At the r2SCAN level, an O atom (bonded to 2 In, 1 Ga and 1 Zn; 3.02 Å from the defect) at an O vacancy (charge 0; the missing O was bonded to 2 In and 1 Ga; nearest metals Ga at 1.1 Å, In at 2.0 Å, In at 3.0 Å, Zn at 3.2 Å and In at 3.6 Å) in amorphous InGaZnO4 (cooled at 270 K/ps) (remark: not checked against measurements; a learned potential made the glass; includes a lasting rearrangement of the glass; with the core hole its sign may differ) shows an O 1s XPS binding energy shift (initial-state approximation) referenced to the mean of all O sites in the defect-free film of -0.11 eV and an initial-state O 1s core-level binding energy shift relative to the same atom in the defect-free structure of -0.25 eV.